[HSE06] monoclinic Bi3SbW2O12 (space group Cm, #8) (remark: doubtful: it includes the strain energy of another functional's geometry): energy of mixing from Bi2WO6 and Sb2WO6 in the C2/m structure = 3.446 meV/atom
[PET-OMAD-S (machine-learned potential)] monoclinic BiSbWO6 (space group Cm, #8) (remark: doubtful: the cell and its end members may not have kept one structure): energy of mixing from Bi2WO6 and Sb2WO6 in the C2/m structure = 1.316 meV/atom
[HSE06] monoclinic BiSb3W2O12 (space group Cm, #8) (remark: doubtful: it includes the strain energy of another functional's geometry): energy of mixing from Bi2WO6 and Sb2WO6 in the C2/m structure = 8.553 meV/atom